Simulation summary

Cs₄AuHCl₂ (P2/m, no. 10), Cl-site Br (site 1 of 2), 1 of 8 replaced
functional: HSE06
substitution energy E_sub: 0.22 eV

Ti₃Al₇ (P-1, no. 2), neutral Al on the Ti site (next to 10 Al and 2 Ti), supercell size: 30 atoms, chemical potential limit: Al-rich
functional: OFR2
remark: doubtful: it includes the strain energy of another functional's geometry
defect formation energy: 0.04 eV